crystal	space group	system	method	remark	result
Sr2Pd3ZnGe4	P-4m2	-0.5% uniaxial strain along [001]	HSE	-	mean atomic volume 19.9 Å³ per atom
SnCd2STe2	P-3m1, #164	-	PET-OMat-S (machine-learned potential)	-	polycrystalline shear modulus in the Voigt-Reuss-Hill approximation 18.85 GPa; polycrystalline Young's modulus (Hill) 50.11 GPa; C11 71.97 GPa; C12 37.05 GPa; C13 37.42 GPa; C33 73.40 GPa
Sr6Pt2Au	P-31m, #162	+1.2% biaxial strain in the (0001) plane	optB88-vdW	doubtful: the k-mesh, or the interpolation on it, may be too coarse	density of states within about 0.2 eV of the Fermi energy 0.503 states/eV per atom
ordered In0.6Ga0.4As	C2, #5	+2.4% biaxial strain in the (100) plane	r²SCAN	-	distance from arsenic to the furthest atom in its first coordination sphere 2.672 Å; strain along the (100) plane normal -2.131 %
BaCoGa6	P4/mmm, #123	-	GGA-PBEsol	-	density of states within about 0.2 eV of the Fermi energy 0.457 states/eV per atom
BaZrSe3	I4/mcm, #140	-	r²SCAN	-	compression modulus 63 GPa
Ta3Ru3AgAl	Pmm2	-	HSE	-	density of states within about 0.2 eV of the Fermi energy 0.523 states/eV per atom
Mg3CdPbO6	R3m	on the lattice of Mg3CdSnO6	MS-B86bl	-	density of states within about 0.4 eV of the Fermi energy 0.389 states/eV per atom